Computed values

Formula  Space group  System  Functional  Remark  Result
Mo3Nb2  No. 12  (1 0 0) face, d_slab = 13.0 Å  optB88-vdW  -  DOS near EF (about ±0.2 eV) 0.739 states/eV per atom
NiCoCaAs2  No. 119  -  GGA-PBEsol  -  DOS near EF (about ±0.2 eV) 0.774 states/eV per atom; spin polarization P close to the Fermi level -33.37 %; largest local spin magnetic moment μ_spin 0.640 μB
Cu5Ni  No. 12  (0 1 0) face, d_slab = 7.5 Å  r²SCAN  doubtful  DOS near EF (about ±0.2 eV) 0.438 states/eV per atom
Co6MoSi6  P6/mmm  (10-11) surface, 11.0 Å film  r²SCAN  -  DOS near EF (about ±0.2 eV) 0.661 states/eV per atom
D022 titanium trialuminide  -  (1 0 0) face, d_slab = 9.5 Å  GGA-PBEsol  -  DOS near EF (about ±0.2 eV) 0.707 states/eV per atom
MgPb  -  (100) film, about 11 Å thick (on the ordered crystal's own axes), with Zn for the outermost Mg  WC  -  DOS near EF (about ±0.2 eV) 0.415 states/eV per atom
Ag3Au  No. 166  (11-20) face, d_slab = 4.3 Å  DFT-LDA  doubtful  DOS near EF (about ±0.2 eV) 0.429 states/eV per atom
Cu3Au-type Cu3Pt  -  (1 1 1) face, d_slab = 8.6 Å  WC  doubtful  DOS near EF (about ±0.2 eV) 0.351 states/eV per atom
TiZrGe2Si2  No. 5  (1 0 0) face, d_slab = 8.7 Å  DFT-LDA  -  DOS near EF (about ±0.2 eV) 0.501 states/eV per atom
L12 Au3Ni  -  (1 1 1) face, d_slab = 6.8 Å  GGA-PBEsol  doubtful  DOS near EF (about ±0.2 eV) 0.724 states/eV per atom
Mn2ThGe2  No. 139  -  r²SCAN  -  DOS near EF (about ±0.2 eV) 0.804 states/eV per atom; spin polarization P close to the Fermi level -19.24 %
antifluorite Be2B  Fm-3m  (311) surface, 11.0 Å film  r²SCAN  -  DOS near EF (about ±0.2 eV) 0.296 states/eV per atom
SnCuO2  No. 107  (1 0 0) face, d_slab = 7.7 Å  GGA-PBE  -  DOS near EF (about ±0.2 eV) 0.482 states/eV per atom; spin polarization P close to the Fermi level -40.41 %; largest local spin magnetic moment μ_spin 0.350 μB
PdPtSi2  No. 26  (0 1 0) face, d_slab = 6.1 Å  DFT-LDA  -  DOS near EF (about ±0.2 eV) 0.476 states/eV per atom
MoWTe4  No. 6  freestanding sheet, 2L  DFT-LDA  -  DOS near EF (about ±0.2 eV) 0.235 states/eV per atom
delta1-molybdenum mononitride  -  (11-20) face, d_slab = 8.6 Å  PBE+rVV10L  -  DOS near EF (about ±0.2 eV) 0.606 states/eV per atom
W3Ni  Pm-3m  -  optB88-vdW  -  DOS near EF (about ±0.2 eV) 0.800 states/eV per atom; avg. Fermi velocity vF 4.985 10⁵ m/s
dinickel boride  No. 140  (1 0 1) face, d_slab = 6.4 Å  vdW-DF2  -  DOS near EF (about ±0.2 eV) 0.638 states/eV per atom
NiCuAl  Cm  (010) surface, 6.8 Å film  r²SCAN  -  DOS near EF (about ±0.2 eV) 0.644 states/eV per atom
TiMoGe2  P-6m2  (010) surface, 4.5 Å film  GGA-PBE  -  DOS near EF (about ±0.2 eV) 1.030 states/eV per atom
WNbS4  No. 8  freestanding sheet, 2L  GGA-PBE  -  DOS near EF (about ±0.2 eV) 0.452 states/eV per atom
W2NbTa  No. 15  (0 0 1) face, d_slab = 9.2 Å  DFT-LDA  -  DOS near EF (about ±0.2 eV) 0.817 states/eV per atom
Zr4AuP  P4/mcc  (101) surface, 8.3 Å film  GGA-PBEsol  -  DOS near EF (about ±0.2 eV) 1.054 states/eV per atom
orthorhombic tungsten diphosphide  -  -  PW91  -  DOS near EF (about ±0.2 eV) 0.180 states/eV per atom